First-principles data

According to r²SCAN, Ca$_3$Al$_2$Ge$_2$ (C2/m) has a resistivity–mean free path product along the worst axis of 56.2 ×10⁻¹⁶ Ω m².

At the GW (G0W0 from r2SCAN) level, MgGaVO4 (Imma) shows a calculated E$_g$^dir of 2.53 eV, a calculated electronic band gap E$_g$ with SOC included of 2.34 eV, a quasiparticle weight at the valence band maximum of 0.70 and a quasiparticle weight at the conduction band minimum of 0.70.

According to r²SCAN, Y3Mg3Pt2Cu (P-62m) has a B$_0$ of 81 GPa.

According to r²SCAN, MnFeIrSi (F$\bar{4}$3m) has a L* (CIELAB colour) of 74, a CIE a* of 0.00, a CIELAB b* of -4 and a CIELAB chroma C* of 4.